First-principles data

The H_i–F_O center in hafnon (HfSiO4) (lowest-energy structure taken separately for each charge) was studied in DFT (r2SCAN) (remark: the pair may not be bound; not checked against measurements), where its (0/+2) transition level above the valence band equals 3.05 eV, its pressure coefficient of ε(+2/0) − E_V equals -4 meV/GPa and its pressure coefficient of E_C − ε(+2/0) equals 28 meV/GPa.
an Pt adatom on substrate-free graphene with a 5/7-ring tilt grain boundary of misorientation 21.8° was studied in RPBE on r2SCAN+rVV10 geometries (remark: not checked against measurements; assumes that the spin changes freely), where its energy barrier for passing through the monolayer from the landing site equals 4.67 eV.
Within DFT (r2SCAN), interstitial Ag in wurtzite AlN in P63mc (remark: this charge state isn't settled) is found to have a Bader charge on Ag for defect charge state q = +2 of 0.27 e, a Bader charge on Ag for defect charge state q = +1 of 0.14 e and a Bader charge on Ag for defect charge state q = -1 of -0.98 e.
Within DFT (r2SCAN), the H_i–C_S center in 2H-WS2 in #194 (2H polytype, at the measured lattice, charge -1, C3v symmetry, local vibrational mode: the highest of 4, mainly a stretch of C-H) is found to have a 1D anharmonic fundamental frequency along this mode of 2976 1/cm, a first-overtone band position including anharmonicity of 5824 1/cm, an anharmonic v = 0 → 1 transition wavenumber on deuteration (H → D) of 2215 1/cm, an anharmonic H/D frequency ratio of 1.343 and an anharmonic frequency shift relative to the harmonic value of -4.1 %.
Within rev-vdW-DF2, a HfS2 monolayer on a polar CuInP2S6 monolayer (√3×√3/1×1 supercell, twist angle 30°, polar layer strained to match, its polarization pointing away from HfS2, which is on its Cu-free side) (remark: not checked against measurements) is found to have an interlayer cohesive energy of 17.32 meV/Å², an interlayer distance between facing atomic planes of 3.030 Å and a change in electrostatic potential from the vacuum below to the vacuum above of -0.459 V.
Within PBE0-D3(BJ)//ωB97X-D3(BJ), the reaction WF4(g) + e⁻ → WF3⁺(g) + F(g) + 2e⁻ (remark: not checked against measurements; a ground state's spin is unsure) is found to have a thermochemical threshold E_th(0 K) of 13.72 eV.
Within rev-vdW-DF2//r2SCAN+rVV10, the reaction MoCl5 → MoCl4* + Cl* at a full inhibitor layer of (dimethylamino)trimethylsilane (bound by SiMe3(NMe2) → SiC5H14N* + ½ H2; 2.0 per nm²), less one molecule per cell, on bare Co(0001) (1.47 nm² cell) (remark: not checked against measurements) is found to have a ΔE‡ relative to the separated reactants of -4.46 eV, an energy barrier with respect to the adsorbed state of 0.15 eV and a reaction energy with the products still adsorbed, referenced to the separated reactants of -4.45 eV.
A Zn_Ga center in alpha-Ga2O3 in #167 (net charge -1 e) was studied in DFT (r2SCAN), where its Zn-O bond length (3 nearest O atoms) equals 1.98 Å, its Zn–O bond-stretching stiffness for each of the 3 O atoms closest to Zn equals 5.7 eV/Å², its interatomic distance r between Zn and its 4th–6th closest O atoms equals 2.23 Å and its Zn–O stretching force constant for the 4th to 6th nearest O atoms equals 0.5 eV/Å².
the gas-phase reaction GeBr4 + NH3 → GeBr3(NH2) + HBr was studied in transition-state theory on PBE0-D3(BJ) (remark: not checked against measurements; the barrier from the reactants' complex may be much higher), where its log10 k_eff (s⁻¹) per molecule at 100 Pa co-reactant pressure and 200 °C equals -4.1, its log10 k_eff (s⁻¹) per molecule at 100 Pa co-reactant pressure and 300 °C equals -2.9 and its log10 k_eff (s⁻¹) per molecule at 100 Pa co-reactant pressure and 400 °C equals -2.1.
Within r2SCAN on HSE06 geometries, Fe on Hf's site in HfZrO4 in Pc (polar orthorhombic phase, Hf and Zr in alternate (001) planes, charge -1, spin 5/2, about C1 symmetry, nucleus: Zr with 7 O at 2.02 to 2.29 Å, 3.59 Å from the atom with the most spin) (remark: not checked against measurements; the sign means little, as η is near 1) is found to have a C_Q(⁹¹Zr) of 21.1 MHz.
Within DFT (r2SCAN), an O atom (bonded to 3 In and 1 Zn; 3.79 Å from the defect) at interstitial H (charge -1; as a hydroxyl; nearest metals Ga at 2.4 Å, Zn at 2.5 Å, In at 3.1 Å, Ga at 3.4 Å and Zn at 3.7 Å) in amorphous indium gallium zinc oxide with an atomic ratio of In:Ga:Zn = 1:3:2 (remark: not checked against measurements; a learned potential made the glass; it may ionize in a larger cell; metals trap two of the electrons, and in HSE06 such forms are almost never as stable as charge +1; without the cell's charged background, about 0.2 eV higher per unit of positive charge; with the core hole its sign may differ) is found to have a ΔE_B(O 1s, initial state) with respect to the pristine-film O average of -0.49 eV and an O 1s BE shift (initial state only, same atom, defective minus pristine) of 0.15 eV.
Within B2GP-PLYP-D3(BJ)//ωB97X-D3(BJ), the gas-phase dissociation C3F6 → CF2CFCF2 + F (parent molecule: hexafluoropropene) (remark: not checked against measurements) is found to have a bond dissociation energy at 0 K of 5.00 eV.
Within r2SCAN-D4//ωB97X-D3(BJ), the gas-phase dissociation GaEt2 → GaEt + C2H5 (remark: not checked against measurements) is found to have a bond dissociation energy at 0 K of 1.25 eV.
Within DFT (r2SCAN), P21/c monoclinic HfO2 with 12.5% Y and 6.25% Ce cation-site substitution and 3.12% compensating O-site vacancies (unstressed, disorder represented by a single Hf26Y4Ce2O62 quasirandom cell) is found to have an average clamped static dielectric constant of 18.4, a smallest principal value of ε_r^S (static) of 16.5, a middle principal static relative permittivity at fixed strain of 18.4 and a maximum principal static dielectric constant, strain-clamped of 20.3.
the gas-phase dissociation ZnH(NHtBu)⁻ → ZnH + NHtBu⁻ was studied in ωB97M-V//ωB97X-D3(BJ) (remark: not checked against measurements; the ion is at best metastable), where its dissociation energy (T = 0 K) equals 2.30 eV.
the gas-phase dissociative ionization e⁻ + GeCl4(NHMe2) → GeCl4⁺ + HNMe2 + 2 e⁻ was studied in B2GP-PLYP-D3(BJ)//ωB97X-D3(BJ) (remark: not checked against measurements), where its thermochemical threshold E_th(0 K) equals 11.69 eV.
the second transition state in the aqueous cleavage of the Si-Ge bond of SiH(GeH3)(OH)-GeH3 (a cluster model of SiGe) by OH⁻ (3 further explicit waters, etchant at 1 mol/L, associative path; at this point: Si-Ge breaks) was studied in ωB97M-V/SMD//B3LYP-D4, where its Si-Ge Wiberg bond order (bond to the leaving group) equals 0.27, its partial charge on the central Si from IAO population analysis equals 1.16 e and its leaving Ge atom charge (IAO) equals -0.30 e.
the gas-phase ion-pair formation e⁻ + Mo(NtBu)2(NMe2)2 → Mo(NtBu)(NMe2)2⁻ + NtBu⁺ (rearranged) + e⁻ was studied in r2SCAN-D4//ωB97X-D3(BJ) (remark: not checked against measurements; the double hybrid and the other functionals disagree), where its thermochemical threshold E_th(0 K) equals 10.25 eV.
Within r2SCAN+rVV10, wurtzite AlN co-doped with Sr (25% of cation sites) and Ti (25% of cation sites) (unstressed, disorder represented by a single Al24Sr12Ti12N48 quasirandom cell) is found to have a stiffened longitudinal acoustic velocity along c of 7.35 km s⁻¹.
Within LAK on r2SCAN geometries, an O atom (bonded to 3 In; 3.71 Å from the defect) at interstitial H (charge -1; as a hydroxyl; nearest metals In at 2.5 Å, In at 2.5 Å, In at 2.7 Å, Zn at 2.8 Å and Zn at 2.8 Å) in amorphous InGaZnO4 cooled from the melt at 3 K/ps (remark: such values missed their lab check; a learned potential made the glass; it may ionize in a larger cell; metals trap two of the electrons, and in HSE06 such forms are almost never as stable as charge +1; includes a lasting rearrangement of the glass) is found to have a C_Q (e²qQ/h) of ¹⁷O of 3.19 MHz.
Within HSE06 on r2SCAN+rVV10 geometries, a vacancy of oxygen at the 180-degree domain wall on (100) in polar orthorhombic (Pca21) Hf0.5Zr0.5O2 (tetragonal mode preserved across the wall, polar layers in registry, layered cation order along c, q = +2, defect at (0.25, 0.25, 0.25) in the nonpolar parent cell, 4-fold coordinated O site, one defect per 51 Å² of wall, wall motion with O remaining in its cation tetrahedron) (remark: not checked against measurements; depends on the cell's width) is found to have a barrier to domain-wall motion in the defect-free reference, same wall area of 0.297 eV.
Within r2SCAN+rVV10, a C atom (bonded to 3 H and C) of intact adsorbed EtOH on unpassivated silicon (100) in the p(2×2) tilted-dimer structure (surface coverage 0.85 nm⁻²) is found to have a carbon–hydrogen bond length of 1.09 Å, a d(C–C) of 1.50 Å and a height h above the top non-H atom of the adsorbate-free slab of 2.9 Å.
Within r2SCAN+rVV10, wurtzite GaN with In on 8.33% of the cation sites ((0001) film at 0% biaxial strain, one quasi-random Ga44In4N48 cell) is found to have a Bader charge of Ga (average) of 1.66 e, a Bader charge of In (average) of 1.58 e and a Bader charge of N (average) of -1.66 e.
A Zn atom (bonded to 4 O at 1.87 to 2.20 Å) in amorphous In-Ga-Zn oxide (In:Ga:Zn = 10:1:1) (defect-free, quenched sample 1) was studied in DFT (r2SCAN) (remark: such values missed their lab check; a learned potential made the glass), where its C_Q(⁶⁷Zn) equals 46.1 MHz and its EFG asymmetry parameter η equals 0.88.
Within r2SCAN+rVV10, a top Ti atom (originally bonded to 5 O) carrying 3 CF3COO (the surface has 3 H on its O atoms) on (110)-oriented rutile TiO2 with a bare surface (1.15 nm² supercell) (remark: a state may be metastable; sensitive to the slab's thickness) is found to have a net Bader charge on the Ti atom of 2.36 e, an overall QTAIM (Bader) charge of the ligands of -2.04 e, an outward displacement of the Ti atom of 1.80 Å, a smallest bond length linking the titanium atom to the surface of 1.85 Å and a number of unbroken bonds between the Ti atom and the surface of 3.
Within RPBE, a periodically ordered alloy containing 1 Al_Ga per 2 Ga lattice sites in GaN in #186 (wurtzite-type, uncharged GaAlN2 cell in space group P3m1 with full (0001) monolayers of Al, [0001] tensile loading with all other stresses relaxed to zero) is found to have a true stress σ at a tensile strain of 13.5% of 30.3 GPa, a true stress σ at a tensile strain of 15% of 30.0 GPa and a true stress σ at a tensile strain of 17.5% of 24.8 GPa.
A Zn atom (bonded to 4 O at 1.93 to 2.01 Å) in amorphous indium gallium zinc oxide with an atomic ratio of In:Ga:Zn = 1:2:1 (quenched sample no. 1, free of defects) was studied in LAK on r2SCAN geometries (remark: such values missed their lab check; a learned potential made the glass), where its C_Q(⁶⁷Zn) equals -15.1 MHz.
Within r2SCAN ΔSCF, an O atom (bonded to 3 Hf at 2.08 to 2.12 Å; 3.1 Å from the defect's centre; 4.3 Å into the monoclinic HfO2(010) from the electrode's outer plane) at N on O's site (4.3 Å into the monoclinic HfO2(010) from the electrode's outer plane) in a stack of monoclinic HfO2(010) between TiN(001) electrodes (remark: atoms' shifts narrowly missed their lab check; one small model of the interface; the stack has a lower, rebuilt form; includes a wider rearrangement of the stack; the shift's zero is unsure by a few tenths of an eV) is found to have a ΔE_B(O 1s) with respect to the mean E_B 3 to 5.5 Å from the metal in monoclinic HfO2(010) without the defect of 0.40 eV.
Ru(CH2C(CH)CH2) on the Ru(0001) surface was studied in rev-vdW-DF2, where its nearest-neighbor distance from adsorbate Ru to surface Ru equals 2.35 Å, its nearest-neighbour C_ads–Ru_surf distance equals 2.09 Å, its Ru–C bond length in the adsorbate equals 2.02 Å and its longest C-C bond length in the adsorbate equals 1.46 Å.
Within hybrid DFT (HSE06), F occupying the oxygen site in amorphous 2:1:3 In-Ga-Zn oxide (on O site, pre-defect bond distances to Ga/In/In = 1.89/2.09/2.19 Å) (remark: a learned potential made the glass; not checked against measurements; one site in one model; may include the glass's own relaxation; includes a lasting rearrangement of the glass; in a larger cell the conduction band may take its electrons) is found to have a (-1/+1) transition level below the conduction band of -1.40 eV.
Within ωB97M-V//ωB97X-D3(BJ), the fragmentation of an isolated Co(CO)2(NO)(N2) molecule into Co(CO)2(NO)⁻ and N2 upon electron attachment (remark: not checked against measurements; spin-contaminated) is found to have a thermochemical threshold E_th(0 K) of -1.10 eV.
RuO4 adsorbed on a full inhibitor layer of octylphosphonic acid (bound by OctPO3H2 + OH* → PC8H18O3* + H2O; 0.7 per nm²) on methyl-terminated amorphous SiO2 with residual OH (2.8 Si-CH3 and 1.4 OH per nm²), a model of SiOCH (surface cell area 1.45 nm²) was studied in rev-vdW-DF2//r2SCAN+rVV10 (remark: not checked against measurements; one patch of a glass that a learned potential made; the slab may have a lower form), where its molecular E_ads, negative for exothermic adsorption equals -0.29 eV.